Computed values

Calculations on BaPbSi2O6 (#63) with an optimally tuned hybrid (PBE-based) yield a tuned short-range exact-exchange mixing parameter of 30.3 % and a spread of the Wannier function used for tuning of 1.22 Å².
With vdW-DF3-opt2, we obtain for LiBa2Cu (#194) a V/N of 36.9 A^3/atom.
Calculations on BaMn2Bi2 (P-3m1) with hybrid DFT (HSE06) yield a calculated Eg of 0.81 eV.
With r2SCAN+rVV10, we obtain for the (211) surface of cubic perovskite BaNbO3 (Pm-3m) a surface energy γ of 1.75 J m-2.
Calculations on Gd3Pd4Si4 (Immm) with r2SCAN, with independent particles yield a thin-film extinction coefficient (k) at λ = 193 nm of 1.84, a film RI at 193 nm of 1.60 and a thickness for OD 3 at 193 nm of 59 nm.
With r2SCAN with independent particles and G0W0's gap, where absorption reaches 1 per μm, we obtain for Ba2In2O5 (Ima2) (gap: G0W0, wavelength: 589, thickness: 500) (remark: 0.80 eV above the gap) an absorption onset (α = 1 μm⁻¹) of 3.37 eV.
With r2SCAN+rVV10, we obtain for the (13-1) surface of LaMoO4 (C2/c) a surface energy γ of 1.16 J m-2.
With HSE06+D3, we obtain for anticotunnite dirubidium sulfide a calculated Eg of 3.30 eV.
Calculations on YAsP4 (P21/m) with DFT (r2SCAN) yield an a-axis lattice thermal conductivity at 300 K (r2SCAN, phonon BTE) of 6.60 W/m-K, a b-axis κl at T = 300 K obtained by solving the BTE with the r²SCAN functional of 8.97 W/m-K, a lattice contribution to the c-axis thermal conductivity at 300 K from Boltzmann transport theory at the r2SCAN level of 9.07 W/m-K, a r2SCAN BTE mean free path Λ50 at 50% thermal conductivity accumulation at 300 K of 71.6 nm, a lattice contribution to the thermal conductivity at 300 K (directional average, single isotope per element, r2SCAN + BTE) of 8.09 W/m-K and a fractional four-phonon contribution to the inverse lifetime of heat-carrying phonons at 300 K from Boltzmann transport theory at the r2SCAN level of 3.6 %.
With DFT (r2SCAN), we obtain for the (001) facet of Cs3BAsP (#9) a surface energy γ of 0.21 J m-2.
Calculations on Cu2CdSnTe3Se (#8) with hybrid DFT (HSE06) yield a net magnetization of 0.00 μB per atom.
With Ziman's formula (on r2SCAN's electron-phonon coupling, with PBEsol's spin-orbit correction), we obtain for TaWB2 (#38) a phonon-limited (1/ρ)(dρ/dT) at T = 300 K of 0.420 % per K.
Calculations on SrMg4Tl2 (#136) with DFT (r2SCAN) yield an enthalpy of formation of -0.22 eV/atom.
With derived from AMSET without the carriers' screening of phonons (r2SCAN's bands fitted to HSE06's, with spin-orbit coupling), and from the phonons' Boltzmann equation (r2SCAN), we obtain for Cu2InAlSeS3 (P1) a peak p-type ZT at 900 K with the lattice thermal conductivity scaled from 300 K of 0.8.
Calculations on Bi6SnO12 (R-3) with hybrid DFT (HSE06) yield a calculated Eg of 0.00 eV.
Calculations on ordered ZnTe0.5S0.5 (#122) with hybrid DFT (HSE06) yield a calculated direct band gap of 2.51 eV and a bandgap calculated with spin–orbit coupling (SOC) of 2.37 eV. Measurements on ZnTe0.5S0.5 (alloy) find a band gap of 2.36 eV.
Calculations on Sc6N5 (#12) with DFT-PBEsol yield a phonon-limited electrical resistivity at 300 K in the lowest-resistivity direction of 15.12 micro-ohm cm, a maximum-to-minimum directional resistivity ratio of 1.28, a phonon-limited electrical resistivity at 77 K from the Ziman formula of 0.51 micro-ohm cm, a phonon-limited (1/ρ)(dρ/dT) at T = 300 K of 0.519 % per K, an electron momentum relaxation time at 300 K (Drude model) of 29.0 fs and an unscreened plasma energy ħω_p calculated with the PBEsol functional of 3.09 eV.
Calculations on gamma-trigermanium tetranitride with HSE06 with spin-orbit coupling yield an Eg,dir − Eg (HSE06+SOC) of 0.05 eV and an Eg(HSE06) − Eg(HSE06+SOC) of 0.02 eV.
With DFT (r2SCAN), we obtain for zinc silicon nitride (ZnSiN2) (#26) a density of 4.92 g cm⁻³ and an E_coh of 4.84 eV/atom.
Calculations on ZrCuSn (#62) with DFT (r2SCAN) yield an enthalpy of formation of -0.43 eV/atom.
With DFT (r2SCAN), we obtain for lanthanum dititanate (La2Ti2O7) (#36) a calculated Kane energy parameter of the lowest vertical band-to-band transition of 0.18 eV.
Calculations on LaCu2In2 (#11) (NM calculation) with r2SCAN+rVV10 yield a V/N of 21.2 A^3/atom.
With AMSET without the carriers' screening of phonons (r2SCAN's bands fitted to HSE06's, with spin-orbit coupling), we obtain for Sc2GeTe4 (#12) a μp at 600 K from AMSET of 18 cm2/V·s, a maximum p-type power factor at 600 K from AMSET of 13.2 μW/(cm K²), a S (AMSET, p = 10¹⁹ cm⁻³, T = 600 K) of 365 μV/K, a maximum p-type thermoelectric figure of merit at 600 K (assumed κL) of 0.43, a second-best-axis μp at 600 K computed with AMSET of 17 cm2/V·s and a 1/τ_POP (holes, pure crystal, 600 K) of 164.5 per ps.
Calculations on calcium pyroniobate (Ca2Nb2O7) (#2) (temperature: 300) with Boltzmann equation in the hybrid HSE06 yield a mean phonon thermal conductivity at 300 K from Boltzmann transport with the HSE06 hybrid functional of 2.56 W/m-K, a HSE06-BTE phonon thermal conductivity at 300 K, minimised over all directions of 2.22 W/m-K, a lattice thermal conductivity anisotropy ratio κ_max/κ_min at 300 K (BTE, HSE06) of 1.38, a HSE06 mean relative line width of the phonon modes at 300 K from the Peierls-Boltzmann equation of 3.06 % and a coherence (tunnelling) conductivity normalised to total κL at 300 K (HSE06 + BTE) of 19.36 %.